thermal ALD of Ir on Ir(111) from Ir(CH2CHCH2)(CO)3, then O3 (doses: 10 Pa for 2 s then 100 Pa for 10 s, with 5 s purges) was studied in a mean-field microkinetic model on RPBE//rev-vdW-DF2 (worse than guessing on published processes) (remark: this model missed its lab check; the model has no sink for the precursor's carbon, so any that stays limits growth; saturation is unsure, as dense layers rebuild the surface; etching; that may be false, as this functional puts deposition too far uphill; etching may be this functional's error), where its net Ir growth per cycle (300 °C) equals -5.3e+06 atoms/nm² and its net Ir growth per cycle (400 °C) equals -4.9e+06 atoms/nm².